DFT results

| Formula | System | Functional | Remark | Quadrupole coupling eQVzz/h of ⁷⁵As [MHz] | Net spin on the atom (in its Voronoi cell) [electrons] |
|---|---|---|---|---|---|
| zinc-blende AsGa | substitutional Cl on the As site, charge +1, spin 1/2, about C3v symmetry, nucleus: As with 4 Ga at 2.45 Å, 6.16 Å from the atom with the most spin, mean of 3 alike | r²SCAN on HSE06 geometries | this charge is never the stable one | 3.19 | 0.022 |